Computed values

Compound, Space group, System, Theory, Remark, Formation enthalpy [eV]
molybdenum monoarsenide (MoAs), P6₃/mmc, "neutral molybdenum vacancy (V_Mo) (site 1 of 2), Mo-rich environment, 32 atoms per supercell", LDA, doubtful: it includes the strain energy of another functional's geometry, 1.57